Calculated properties

r2SCAN+U gives KNaUBr6 (P-31c) a potassium 3p occupation number per atom of 6.0, an occupied K 3p band center relative to the valence band maximum of -12.49 eV, a uranium 6d occupation number per atom of 2.2, a uranium 5f occupation number per atom of 2.8, an occupied U 5f band center relative to the valence band maximum of -0.64 eV and a bromine 4p occupation number per atom of 5.4.
r2SCAN gives Hg2OCl (C2/c) a DOS effective mass m_d* of the conduction band of 2.5 m0, an effective DOS N_c (T = 300 K) of 1e+20 per cm³, an energy offset of the second conduction band from the first of 0.14 eV, a valence-band hole effective mass of 1.3 m0, a hole DOS effective mass of 2.3 m0 and a hole effective density of states (Nv) at 300 K of 8.5e+19 per cm³.
r2SCAN gives CaSc3S4 (Cmmm, No. 65) an interband contribution to ε_2 at 3 eV of 0.68 and an interband contribution to ε_2 at 5 eV of 5.5.
r2SCAN predicts that Sc3Cu8In (P3m1, No. 156) has an interband contribution to ε_2 at 3 eV of 11 and an interband contribution to ε_2 at 5 eV of 7.2.
r2SCAN gives V4CoIr5 (P4/mmm, No. 123) a magnetic moment on the cobalt atom of 2.20 μB.
r2SCAN+U predicts that Rb3PuF7 (Cm, No. 8) has an atomic volume of 21.3 Å3/atom.
r2SCAN+rVV10 shifted to the HSE06 gap predicts that LiHBrCl (Cm, No. 8) has a direct optical absorption onset E_onset at 1 μm⁻¹ of 6.35 eV, a calculated offset of the absorption onset above the band gap of 0.10 eV, a direct optical absorption onset E_onset at 10 μm⁻¹ of 6.84 eV, a direct optical absorption coefficient α at λ = 589 nm of 0.00 per μm and a theoretical maximum power conversion efficiency of a 0.5 μm thick solar cell from direct absorption of 0.0 %.
r2SCAN gives Mg3Pt7 (C2/m, No. 12) an interband contribution to ε_2 at 0.5 eV of 99, an interband contribution to ε_2 at 0.75 eV of 78, an interband contribution to ε_2 at 1 eV of 60, an interband contribution to ε_2 at 1.25 eV of 37, an interband contribution to ε_2 at 1.5 eV of 29 and an interband contribution to ε_2 at 2 eV of 20.